Calculated properties

(110)-oriented PX-phase TiPbO3 surface by r2SCAN meta-GGA -> VBM depth below vacuum 5.30 eV [experiment: TiPbO3 (P4mm): ionisation energy 6.9 eV (valence band maximum relative to vacuum)]
AlIn7As8 in C2 by r2SCAN+rVV10 -> enthalpy of formation -0.39 eV/atom
InCdRh in Fddd by r2SCAN meta-GGA -> enthalpy of formation -0.28 eV/atom
AcCsTe2 in Fd-3m, neutral Te monovacancy, Te-rich conditions by r2SCAN+rVV10 -> ΔEf 4.26 eV
(111)-oriented Zr5ScN6 surface in C2/m by RPA, on RPBE's structures -> RPA adsorption energy of CO -1.68 eV
tetragonal double perovskite GaSr2SbO6 by r2SCAN meta-GGA -> enthalpy of formation -2.47 eV/atom
MgB4 in Pnma by fully quasi-harmonic phonons in HSE06 (with r2SCAN's k-mesh correction) -> αV/3 (300 K, full QHA, HSE06) 5.9 ppm/K
Gd2Si2O7 in P21/c, site: Gd2 by r2SCAN+U, at the excited state's structure -> depth of the Ce³⁺ 5d level below the conduction band minimum 0.33 eV
Zn7Hg7GdLiSe8S8 in Cm by HSE06 hybrid DFT -> computed bandgap 1.33 eV
FeCo11 in P-62m by r2SCAN meta-GGA -> magnetization M 1.83 μB per atom
LaRu3B2 in P6/mmm, (10-11) surface by r2SCAN meta-GGA -> electron work function 3.48 eV
V2NbS4 in P21/m by r2SCAN meta-GGA -> cell volume per atom 18.8 A^3/atom